DFT results

Na₃H₂F (Immm, #71) was studied in LDA, where its cell volume per atom equals 12.3 A^3/atom.